Computed values

compound & space group & theory & lightness (L*) & colour parameter a* & yellowness (b*) & chroma in the CIE L*a*b* colour space \\
\hline
Sc$_{6}$SiP$_{2}$Te$_{3}$ & C2/m & r2SCAN meta-GGA & 67 & 3 & 2 & 3 \\